DFT results

We ran DFT-HSE06 on the BaIn3Bi(1 0 0) surface (I4mm) (7.3 Å thick layer) (remark: doubtful: the cells may differ in a second way, such as a distortion that only some of them made, so their differences needn't come from the stated change) and found that its density of states within about 0.2 eV of the Fermi level is 0.376 states/eV per atom.
We ran DFT-r2SCAN on Cs2FeNiC6N6 (Fm-3m) and found that its largest spin moment on one atom is 1.713 μB.
When In substituting for Ge in Na2TiGeO5 (P4/nmm) (1 in 4) is calculated with BEEF-vdW (remark: doubtful: it includes the strain energy of another functional's geometry), the substitution energy is 3.18 eV.
We ran DFT-PBEsol on Ga2AlP2As (P1) and found that its calculated widest gap near the Fermi level is 1.273 eV and its calculated gap between filled and empty levels is 1.273 eV.
We ran DFT-HSE06 on Zn2In3MnS8 (R-3m) and found that its calculated band gap is 0.00 eV.
We ran DFT (LDA) on a Cu atom occupying a Zn lattice site (site 3 of 4) in MgZn2O3 (Amm2) (1 of 8 replaced) and found that its net spin moment of the cell is 0.998 μB and its largest spin moment on one atom is 0.542 μB.
We ran DFT-PBEsol on the CdBiSb(11-20) surface (P3m1) (8.5 Å thick layer) and found that its mean distance to the nearest neighbour is 2.892 Å, its distance between the film's outermost nuclei is 6.976 Å and its shortest distance between two atoms is 2.827 Å.
We ran SevenNet-l3i5 (machine-learned potential) on MgNbCo2 (P4/mmm) and found that its bulk modulus is 114 GPa.
We ran DFT-HSE06 on the (100) surface of Nb6WRh (I4/mmm) (9.1 Å film) and found that its calculated band gap is 0.00 eV.
When a sheet of ZnSnO3 (R3m) (1 layer) is calculated with HSE06+D3(BJ) (remark: doubtful), the electron affinity is 5.90 eV.
When an In atom occupying a Sb lattice site in tetradymite-type Sb2SeTe2 (R-3m) (1 of 14 replaced) is calculated with PET-MAD-S 1.6+D3(BJ) (machine-learned potential), the substitution energy is -0.81 eV.
We ran MACE-MPA-0 (machine-learned potential) on Ti2NbIn (P4/mmm) and found that its bulk modulus is 118 GPa.
When a Fe atom occupying a vanadium lattice site in VPt9Pd2 (P4/mmm) (1 of 4 replaced) is calculated with DFT-PBEsol (remark: doubtful), the net spin moment of the cell is 4.663 μB.
We ran DFT-PBEsol on Cs2H2SSe (P-1) and found that its mean electron mass is 0.36 electron masses.
When the Co4Ni(1 0 0) surface (C2/m) (7.1 Å thick layer) is calculated with PBEsol+DMFT, the largest lasting moment of a d shell in the paramagnet is 1.397 μB, the largest instantaneous moment of a d shell is 1.803 μB and the mass enhancement of the quasiparticles is 2.913.
When In3Te2 (R-3m) is calculated with DFT-HSE06, the density of states within about 0.2 eV of the Fermi level is 0.273 states/eV per atom.
When the (11-20) surface of TaCrB4 (P6/mmm) (7.6 Å film) is calculated with DFT-r2SCAN, the net moment is 0.24 μB per atom.
We ran MACE-MPA-0 (machine-learned potential) on HfNbPd (P4/nmm) and found that its volume is 18.3 Å³ per atom.
When Cr5Fe3 (Cmmm) is calculated with MEAM (force field), the volume is 11.9 Å³ per atom.
We ran DFT-HSE06 on the W5Mo7(1 0 0) surface (C2/m) (20.0 Å thick layer) (remark: doubtful: it includes the strain energy of another functional's geometry) and found that its surface energy is 3.50 J/m².
We ran SevenNet-l3i5+D3(BJ) (machine-learned potential) on neutral interstitial O in Si7CGe6 (R3) (28-atom cell, chemical potentials of the pure elements) and found that its defect formation energy is -2.05 eV.
When Ga2Al2PSb3 (Pmm2) is calculated with GAM, the transverse speed of sound in a polycrystal is 2.775 km/s and the elastic Debye temperature is 300.2 K.
We ran DFT-r2SCAN on a neutral vacant N site in Ba2IrAgN (P4/mmm) (simulation box of 30 atoms) and found that its density of states within about 0.4 eV of the Fermi level is 0.445 states/eV per atom.
When a neutral vacant Ca site in CaCoNiSi2 (I-4m2) (simulation box of 25 atoms) is calculated with DFT-HSE06, the density of states within about 0.4 eV of the Fermi level is 0.413 states/eV per atom.